{"formula": "amorphous In-Zn oxide (In:Zn = 1:5)", "case": "Zn atom (bonded to 4 O; 2.70 Å from the defect) at interstitial H (charge -1; as H on metal; nearest metals Zn at 1.6 Å, Zn at 1.6 Å, Zn at 2.6 Å, Zn at 2.7 Å and Zn at 2.9 Å)", "xc": "r2SCAN meta-GGA", "remark": "such values missed their lab check; a learned potential made the glass; the structure isn't a minimum in HSE06; usually not the lowest form at this charge; includes a lasting rearrangement of the glass", "⁶⁷Zn quadrupole coupling constant (C_Q) [MHz]": 10.4, "ηQ": 0.37}
{"formula": "amorphous In-Zn oxide (In:Zn = 1:2)", "case": "Zn atom (bonded to 4 O; 3.83 Å from the defect) at an O vacancy (charge +2; the missing O was bonded to 3 In and 1 Zn; nearest metals In at 2.2 Å, Zn at 2.2 Å, In at 2.5 Å, In at 2.5 Å and Zn at 3.2 Å)", "xc": "HSE06 on r2SCAN geometries", "remark": "such values missed their lab check; a learned potential made the glass; includes a lasting rearrangement of the glass", "⁶⁷Zn quadrupole coupling constant (C_Q) [MHz]": 20.9}